DFT results

formula, functional, remark, result
Si–Se glass (48 at.% Si and 52 at.% Se), r2SCAN with HSE06's shift, "a learned potential made the glass; this method failed a lab check: Tauc gap, between like materials", computed optical band gap (Tauc) 2.044 eV
hafnium titanium oxide glass (Hf0.59Ti0.41O2), r2SCAN with HSE06's shift, a learned potential made the glass, computed optical band gap (Tauc) 4.184 eV; refractive index at 633 nm 2.213
amorphous Ti31Hf30Ta26Nb13 oxide, r2SCAN with HSE06's shift, a learned potential made the glass, computed optical band gap (Tauc) 4.350 eV; refractive index at 633 nm 2.197
amorphous Si57Al18B18P7 oxide, r2SCAN with HSE06's shift, a learned potential made the glass, computed optical band gap (Tauc) 7.452 eV; refractive index at 633 nm 1.474